pentaniobium trisilicide (Nb5Si3) (Fmmm), Cr_Si center (9-fold site), 1 in 12
functional: DFT (r2SCAN)
substitutional energy: 3.71 eV

BaSr2In3 intermetallic (P4/mmm), (110)-oriented surface, 8.6 Å film
functional: optB88-vdW
theoretical energy band gap: 0.00 eV

Ti2Au intermetallic (I4/mmm)
functional: EAM (force field)
remark: doubtful: it relaxed to a cell whose proportions differ from the given one's by over 8%; without LO-TO splitting
highest Γ-point phonon frequency: 232 cm^-1

YScTa2O8 (P2)
functional: G0W0+BSE
binding energy Eb of the lowest-energy direct exciton: 0.835 eV
energy of the first bright exciton: 5.435 eV
strong-absorption onset (α = 10 μm⁻¹): 5.497 eV
spectral reflectance at 589 nm: 14.03 %
refractive index n (λ = 589 nm): 2.198

MgCd2Te3 (magnesium cadmium telluride) (P3m1), Se_Te center (site 3 of 6), 1 in 18
functional: HSEsol
theoretical largest energy gap near the Fermi level: 1.716 eV
theoretical E_gap (HOMO-LUMO): 1.716 eV

KNa2VSe4 (potassium sodium vanadium selenide) (I-42m), (100)-oriented surface, 11.2 Å film
functional: hybrid DFT (HSE06)
E_vac − E_CBM: 4.14 eV

ScZn2Ga2 (I4/mmm), (100) surface, 7.8 Å film
functional: DFT (PBEsol)
theoretical energy band gap: 0.00 eV

TiMo4S8Se2, neutral Se_Mo center (site 3 of 4) in a sheet, 30-atom cell
functional: DFT-LDA
remark: doubtful
workfunction: 5.73 eV

RhPt intermetallic (I4_1/amd), neutral V_Pt center, 32-atom cell
functional: r²SCAN+SOC
N(E) within ~0.4 eV of EF: 1.452 states/eV per atom

CdSnWO6 (P42nm), (100) surface, 4.8 Å film
functional: HISS
E_vac − E_CBM: 3.98 eV

Hf3Zr3AuSb2 (hafnium zirconium gold antimonide) (P-62m), (10-10)-oriented surface, 20.0 Å film
functional: hybrid DFT (HSE06)
remark: doubtful: it includes the strain energy of another functional's geometry
surface energy per unit area: 1.84 J m⁻²

Mo2Ir5Pt intermetallic (Amm2), W_Mo center (site 2 of 2), 1 in 8
functional: GAM
N(E) within ~0.4 eV of EF: 0.789 states/eV per atom